Calculated properties

the (110) surface of zinc blende (F-43m) AlN (with water at a chemical potential of -1.0 eV from a free molecule's energy at 0 K, lowest termination found) was studied in r²SCAN+rVV10 (remark: not checked against measurements), where its water coverage equals 9.3 H2O per nm².

Within HSE06 on r²SCAN geometries, a Zn atom (bonded to 4 O at 1.87 to 2.07 Å) in amorphous In-Zn oxide (In:Zn = 1:3) (defect-free, quenched sample 4) (remark: such values missed their lab check; a learned potential made the glass) is found to have a ⁶⁷Zn quadrupolar coupling constant C_Q of -23.0 MHz.

Within r²SCAN+rVV10, the etch reaction HfF4(s) + THF(g) → HfF4(THF)(g) of bulk HfF4 in C2/c is found to have a total reaction energy per atom removed of 1.62 eV.

Within rev-vdW-DF2, an ordered monolayer of the thiol C12H26S (R-SH → RS* + ½ H2, R = dodecyl) on (100) face of bare copper (5.26 molecules/nm², 2 per cell) (remark: without the metal adatoms that real thiolates bind) is found to have a number of gauche torsions along the tails, N_g of 0 per cell, an average number of bonds between adsorbate and surface, N_b of 4 per molecule and an average S–Cu bond length (molecule–surface) of 2.38 Å.

the gas-phase dissociative electron attachment e⁻ + GaMe(NMe2)2 → GaMe(NMe2) + NMe2⁻ was studied in ωB97M-V//ωB97X-D3(BJ) (remark: not checked against measurements), where its thermochemical threshold at 0 K equals 2.73 eV.

monoclinic P21/c Hf0.5Zr0.5O2 with 12.5% cation-site Ga doping and 3.12% of O sites vacant for charge compensation (Hf14Zr14Ga4O62 SQS supercell, one configuration, matched to the polar phase's (001) plane at -2% biaxial strain, own lowest-energy orientation) was studied in r²SCAN+rVV10, where its effective coordination number (ECN) of O equals 3.3 and its d_mean(O), bond length equals 2.088 Å.

Within r2SCAN meta-GGA, an O atom (bonded to 1 In, 1 Ga and 1 Zn; 2.49 Å from the defect) at an O vacancy (charge +2; the missing O was bonded to 1 In and 2 Ga; nearest metals Ga at 2.1 Å, In at 2.4 Å, Ga at 2.5 Å, Ga at 3.2 Å and Ga at 3.4 Å) in In-Ga-Zn oxide (amorphous, 1:2:1 metal atomic ratio) (remark: such values missed their lab check; a learned potential made the glass) is found to have a ¹⁷O quadrupolar coupling constant C_Q of 4.46 MHz and a η_Q of 0.43.

I on As's site in zinc-blende GaAs in F-43m (charge +2) was studied in HSE06 hybrid DFT, where its I self-force constant (same in all directions) equals 4.3 eV/Å².

the gas-phase dissociative ionization e⁻ + Si(OH)3(OMe) → Si(OH)2(OMe) + OH⁺ + 2 e⁻ was studied in B2GP-PLYP-D3(BJ)//ωB97X-D3(BJ) (remark: not checked against measurements), where its thermochemical threshold at 0 K equals 18.75 eV.

The reaction SiH2Cl2(g) → SiH2Cl* + Cl* (dissociative adsorption) at neighbouring atoms of two dimers in one row (bare Si and bare Si) on otherwise H-covered Si(001)-2×1 (2.36 nm² cell) was studied in rev-vdW-DF2//r²SCAN+rVV10 (remark: r2SCAN+rVV10 missed its lab check on barriers), where its activation barrier from the adsorbed state equals 0.14 eV, its TS energy vs. separated reactants equals -0.25 eV, its reverse activation energy equals 2.30 eV and its overall activation energy, largest rise from any state to a later one equals 0.14 eV.

A Zn atom (neighbours O at 2.01, 2.07 and 2.11 Å; H at 1.70 Å; nearest metal Zn at 2.61 Å; 1.7 Å from the defect) at an O vacancy holding one H (charge 0; as H on metal; the missing O was bonded to 4 Zn; nearest metals Zn at 1.7 Å, Zn at 2.1 Å, Zn at 2.2 Å, Zn at 2.7 Å and Ga at 3.2 Å) in amorphous ternary oxide containing gallium and zinc in a mole ratio of 1 to 5 was studied in HSE06 on r²SCAN geometries (remark: a learned potential made the glass; it may ionize in a larger cell; this form is never the stable one in HSE06), where its s contribution to the local spin moment in the PAW sphere equals 0.027 electrons, its n_p↑ − n_p↓ within the atomic PAW sphere equals 0.030 electrons and its local d spin magnetization in the PAW sphere equals 0.011 electrons.

Within harmonic transition-state theory on rev-vdW-DF2, the reaction CHCN* → CH* + CN* on Mo(110) (remark: this method missed its lab check on barriers) is found to have a base-10 logarithm of the forward reaction rate constant in s⁻¹ at 200 °C of 8.8, a base-10 logarithm of the forward reaction rate constant in s⁻¹ at 300 °C of 9.6, a base-10 logarithm of the forward reaction rate constant in s⁻¹ at 400 °C of 10.2 and a log₁₀(k_−1/s⁻¹), reverse step, per site with θ = 1 for each reacting adsorbate, T = 300 °C of 0.9.

Within r²SCAN ΔSCF on r²SCAN+rVV10 geometries, a surface Co atom (bonded to H and 9 Co; level with the adsorbate-free surface's top heavy atom; one of 3 alike) beside reacted HCl (split into Cl (on Co) and H (on Co)) on clean (0001) surface of cobalt (coverage 1.19 × 10¹⁴ cm⁻²) (remark: its calibration, in a metal, may not carry over; other products may be lower; about the mean of a spin-split line) is found to have an E_B(Co 2p3/2) (E_F = 0, calibrated to one experimental line) of 778.33 eV.

Within one-shot HSE06 on r²SCAN+rVV10 orbitals and geometries, a freestanding (112)-oriented tetragonal HfO2 (P42/nmc) thin film with a thickness of 8 cation layers (indexing cell 3.6 Å × 3.6 Å × 5.2 Å, O-to-NH substitution density of 3 per 36 Å² per side) (remark: not checked against measurements; sensitive to the arrangement of H) is found to have a ΔIP vs. bare film (bulk VBM reference, mean of both surfaces) of -0.75 eV.

Within HSE06 hybrid DFT, a germanium-on-aluminum substitution (GeAl) in ScAl7N8 in #8 (chemically ordered alloy, 2a site, 4 N neighbors, mean bond length 1.91 Å) (remark: the host's gap may be too narrow; this method missed its lab check) is found to have a (+/-) level relative to the valence band maximum of 4.42 eV and a (+/-) level's depth below the conduction band minimum of 0.95 eV.

A Ga atom (bonded to 4 O and 1 H; to 4 O without the defect; 1.99 Å from the defect) at an O vacancy holding one H (charge -1; as H on metal; the missing O was bonded to 1 Ga and 3 Zn; nearest metals Zn at 2.0 Å, Ga at 2.0 Å, In at 2.1 Å, Zn at 2.8 Å and Ga at 2.9 Å) in melt-quenched amorphous InGaZnO4 (quench rate 3 K/ps) was studied in r2SCAN meta-GGA (remark: such values missed their lab check; a learned potential made the glass; metals trap two of the electrons, and in HSE06 such forms are almost never as stable as charge +1), where its nuclear quadrupole coupling constant C_Q of ⁷¹Ga equals 24.7 MHz and its η_Q equals 0.54.